GdPt2AgZn2 (Imm2), +1.2% biaxial strain in the (001) plane by PBE -> electronic density of states near the Fermi level (within about 0.2 eV) 0.417 states/eV per atom, spin polarisation of the electronic states near the Fermi level -12.58 %, maximum spin magnetic moment on a single atom 6.803 μ_B, E(ε) − E(0) 2.590 meV per atom, average in-plane stress (σ<sub>xx</sub> + σ<sub>yy</sub>)/2 (tensile > 0) 2.049 GPa